At the r²SCAN level, the •Si≡Si3 defect near the HfO2/Si(001) interface (0.7 Å into the Si from interface 2, the lower (001) face of Si against HfO2, total charge 0, reaction: Si-F + H2O → Si-OH + HF) (remark: one path at one site in one model; an end point may not be fully relaxed; the path dips below its end; not checked against measurements) shows a FS energy vs. lone neutral passivated center and H2O(g) of -0.47 eV. At the r²SCAN+rVV10 level, an As DB (AsGaIn back-bonded) near Al2O3/In0.5Ga0.5As(001) with As termination (1.4 Å into the In0.5Ga0.5As from interface 2, the lower As-terminated (001) face of In0.5Ga0.5As against Al2O3, total charge 0, reaction: As-H + H2O → As-OH + H2) (remark: one path at one site in one model; an end point may not be fully relaxed; may include a change elsewhere in the stack; not checked against measurements) shows a FS energy vs. lone neutral passivated center and H2O(g) of 0.21 eV.